DFT results

## BaSnS2 [Pm, no. 6]
GGA-PBEsol results
remark: without LO-TO splitting
highest phonon wavenumber at q = 0 (without LO–TO splitting): 289 cm⁻¹

## SnPtSe4 [P2/m]
GGA-PBEsol results
remark: without LO-TO splitting
highest phonon wavenumber at q = 0 (without LO–TO splitting): 212 cm⁻¹

## Pt7Zn [Fm-3m, no. 225]
BEEF-vdW results
remark: without LO-TO splitting
highest phonon wavenumber at q = 0 (without LO–TO splitting): 190 cm⁻¹

## SiGeO4 [P1], at 6 GPa
r²SCAN results
remark: without LO-TO splitting
highest phonon wavenumber at q = 0 (without LO–TO splitting): 1123 cm⁻¹

## YInN2 [I41/amd, no. 141]
PET-OMAD-S (machine-learned potential) results
remark: without LO-TO splitting
highest phonon wavenumber at q = 0 (without LO–TO splitting): 499 cm⁻¹

## MoW3 [Immm, no. 71], (010) in-plane biaxial strain of -2%
GGA-PBEsol results
remark: without LO-TO splitting
highest phonon wavenumber at q = 0 (without LO–TO splitting): 268 cm⁻¹

## RuCu3 [Cmmm, no. 65]
BEEF-vdW results
remark: without LO-TO splitting
highest phonon wavenumber at q = 0 (without LO–TO splitting): 250 cm⁻¹

## V3Pd2 [I4/mmm]
GGA-PBEsol results
remark: without LO-TO splitting
highest phonon wavenumber at q = 0 (without LO–TO splitting): 328 cm⁻¹

## Al5P4Sb [I-4, no. 82]
GGA-PBEsol results
remark: without LO-TO splitting
highest phonon wavenumber at q = 0 (without LO–TO splitting): 425 cm⁻¹

## Ti2NbSb [P4/mmm]
optB88-vdW results
remark: without LO-TO splitting
highest phonon wavenumber at q = 0 (without LO–TO splitting): 238 cm⁻¹

## FrNa2I2Br [Cm, no. 8]
PET-MAD-S 1.6 (machine-learned potential) results
remark: without LO-TO splitting
highest phonon wavenumber at q = 0 (without LO–TO splitting): 168 cm⁻¹

## AgSnSb [F-43m, no. 216], +0.75% uniaxial strain parallel to [001]
r²SCAN results
remark: doubtful: differences from other cells or methods may come from unequal k-meshes, smearings or other settings; without LO-TO splitting
highest phonon wavenumber at q = 0 (without LO–TO splitting): 106 cm⁻¹

## rubidium dibromoiodide (RbIBr2) [R-3m, no. 166]
PET-OMAD-S+D3(BJ) (machine-learned potential) results
remark: without LO-TO splitting
highest phonon wavenumber at q = 0 (without LO–TO splitting): 175 cm⁻¹

## Cs2CaCd2Te4 [C2/m, no. 12]
GGA-PBEsol results
remark: without LO-TO splitting
highest phonon wavenumber at q = 0 (without LO–TO splitting): 190 cm⁻¹

## kotulskite (palladium monotelluride), (0001) in-plane biaxial strain of +1%
DFT-LDA results
remark: without LO-TO splitting
highest phonon wavenumber at q = 0 (without LO–TO splitting): 200 cm⁻¹

## Rh4Ga3Ge [P4/mmm, no. 123]
GGA-PBEsol results
remark: without LO-TO splitting
highest phonon wavenumber at q = 0 (without LO–TO splitting): 240 cm⁻¹

## Zr8LiPdAg2 [I4/mmm, no. 139], applied [100]–[001] shear of +1.5%
r²SCAN results
remark: without LO-TO splitting
highest phonon wavenumber at q = 0 (without LO–TO splitting): 409 cm⁻¹

## NbAl5 [Cm, no. 8]
GGA-PBEsol results
remark: without LO-TO splitting
highest phonon wavenumber at q = 0 (without LO–TO splitting): 361 cm⁻¹

## AgTaNbMo3 [Cmm2, no. 35]
PET-MAD-S 1.6 (machine-learned potential) results
remark: without LO-TO splitting
highest phonon wavenumber at q = 0 (without LO–TO splitting): 203 cm⁻¹

## LaFBr2 [P63/mmc, no. 194], in the LaFI2 lattice
PBEsol+D3 results
remark: without LO-TO splitting
highest phonon wavenumber at q = 0 (without LO–TO splitting): 307 cm⁻¹

## Ni8B3C [P422, no. 89]
GGA-PBEsol results
remark: without LO-TO splitting
highest phonon wavenumber at q = 0 (without LO–TO splitting): 562 cm⁻¹

## Sr2SnTe3 [Immm, no. 71]
PET-OMAD-S (machine-learned potential) results
remark: without LO-TO splitting
highest phonon wavenumber at q = 0 (without LO–TO splitting): 142 cm⁻¹

## gold difluoride (AuF2) [Cmce, no. 64], +2% uniaxial strain parallel to [001]
rVV10 results
remark: without LO-TO splitting
highest phonon wavenumber at q = 0 (without LO–TO splitting): 454 cm⁻¹

## Au2AgZn [P4/mmm], at 4 GPa
HSE results
remark: without LO-TO splitting
highest phonon wavenumber at q = 0 (without LO–TO splitting): 179 cm⁻¹